DFT results

According to r2SCAN meta-GGA, Y2Pt2Ag [P4/mbm, tetragonal] has an unscreened Drude plasma frequency ħω_p of 3.93 eV, a minimum unscreened ħω_p over polarizations of 3.68 eV, a lowest plasmon energy of 10.33 eV, a plasmonic figure of merit −ε′/ε″ at 633 nm of 0.34, a solar absorptivity of the opaque material of 40 % and a luminous transmittance of a 10 nm thick film of 37 %.
At the r2SCAN meta-GGA level, LaMgNiAl [Amm2, orthorhombic] shows an unscreened Drude plasma frequency ħω_p of 3.01 eV, a minimum unscreened ħω_p over polarizations of 2.80 eV, a lowest plasmon energy of 12.96 eV, a plasmonic figure of merit −ε′/ε″ at 633 nm of 0.01, a solar absorptivity of the opaque material of 41 % and a luminous transmittance of a 10 nm thick film of 19 %.
According to r2SCAN meta-GGA, K2LiCdF6 [Fm-3m, cubic] has an unscreened Drude plasma frequency ħω_p of 1.05 eV, a lowest plasmon energy of 0.71 eV, an optical transparency window width ΔE above the plasmon of 0.16 eV, a solar absorptivity of the opaque material of 82 %, a luminous transmittance of a 10 nm thick film of 87 % and an average interband dielectric loss factor ε″ over the 800–2500 nm band of 2.9.
At the r2SCAN meta-GGA level, Ag5SbSe5 [C2/m, monoclinic] shows an unscreened Drude plasma frequency ħω_p of 3.16 eV, a minimum unscreened ħω_p over polarizations of 2.33 eV, a lowest plasmon energy of 15.24 eV, a solar absorptivity of the opaque material of 56 %, a luminous transmittance of a 10 nm thick film of 40 % and a width of the energy range where the principal components of Re ε differ in sign of 0.00 eV.
At the r2SCAN meta-GGA level, CaRhAl [Pbcm, orthorhombic] shows an unscreened Drude plasma frequency ħω_p of 3.30 eV, a minimum unscreened ħω_p over polarizations of 2.12 eV, a lowest plasmon energy of 12.08 eV, a plasmonic figure of merit −ε′/ε″ at 633 nm of 0.26, a solar absorptivity of the opaque material of 43 % and a luminous transmittance of a 10 nm thick film of 32 %.
At the r2SCAN meta-GGA level, Ta8NbMo2 [C2/m, monoclinic] shows an unscreened Drude plasma frequency ħω_p of 5.66 eV, a minimum unscreened ħω_p over polarizations of 5.24 eV, a lowest plasmon energy of 22.65 eV, a plasmonic figure of merit −ε′/ε″ at 633 nm of 0.06, a solar absorptivity of the opaque material of 34 % and a luminous transmittance of a 10 nm thick film of 26 %.
At the r2SCAN meta-GGA level, Sr2Cu5Ga4 [Fmmm, orthorhombic] shows an unscreened Drude plasma frequency ħω_p of 4.17 eV, a minimum unscreened ħω_p over polarizations of 3.40 eV, a lowest plasmon energy of 12.39 eV, a plasmonic figure of merit −ε′/ε″ at 633 nm of 0.37, a solar absorptivity of the opaque material of 38 % and a luminous transmittance of a 10 nm thick film of 28 %.
At the r2SCAN meta-GGA level, Cu2AuSiSe4 [I-42m, tetragonal] shows an unscreened Drude plasma frequency ħω_p of 2.41 eV, a minimum unscreened ħω_p over polarizations of 2.19 eV, a lowest plasmon energy of 16.02 eV, a solar absorptivity of the opaque material of 70 %, a luminous transmittance of a 10 nm thick film of 68 % and a width of the energy range where the principal components of Re ε differ in sign of 0.00 eV.